Simulation summary

| Formula | Symmetry | Case | Functional | Result |
|---|---|---|---|---|
| L12 VPd3 | - | - | DFT (r2SCAN) | E_form -0.28 eV atom⁻¹ |
| delta-Pd2Al3 | - | (0001)-oriented surface | DFT (r2SCAN) | WF 4.39 eV |
| AlVMoO7 | Pnma | (100)-oriented surface | r2SCAN+U | ionization potential 8.49 eV |
| Sr8Mn2FeN8 | C2/m | (11-1)-oriented surface | DFT (r2SCAN) | WF 2.32 eV |